Formula & Space group & Case & Method & Remark & Result \\
\hline
Sn4As3 & R-3m & - & r²SCAN+rVV10 & - & total magnetic moment per atom 0.0 μB/atom \\
ZnTe:Ag ([Ag] = 10^19.22 cm⁻³, growth temperature 1000 °C, anion share 1) & - & - & VASP (PBEsol) & - & log10 of the hole concentration in cm⁻³ 19.60; log₁₀ of the solute saturation concentration in cm⁻³ 20.66; supersaturation (μ − μ_sat) -0.606 eV \\
LiAl2PN4 & I-42m & (101) surface, another cut & DFT-r2SCAN & may be polar & surface energy σ 2.7 J m-2 \\
H–Si–O–Si–Br dimer structure under +2% strain & - & - & r²SCAN ΔSCF with a full core hole & - & Si(2p) core-electron binding energy shift at the right atom 1.59 eV \\